Computed values

1. VNbRb2S4 in No. 187: SevenNet-0 (machine-learned potential) elastic constant C44 29.75 GPa, Poisson's ratio (Hill average) 0.263, longitudinal speed of sound in a polycrystal 4.939 km/s, transverse speed of sound in a polycrystal 2.802 km/s, elastic Debye temperature 335.2 K